First-principles data

Within rev-vdW-DF2, surface scission of the Ni–CH₃NC(CH₃)NCH₂ bond, Ni(CH₃NC(CH₃)NCH₂)* → Ni* + CH₃NC(CH₃)NCH₂*, on NiSi(111) with mixed Ni/Si termination (remark: the saddle has no imaginary mode on a rigid slab) is found to have a transition-state Ni–N bond length for the bond being broken of 3.02 Å, a q_Bader(ads) at the TS of -1.95 e and a ZPE(TS) − ZPE(reactant state) of 0.00 eV.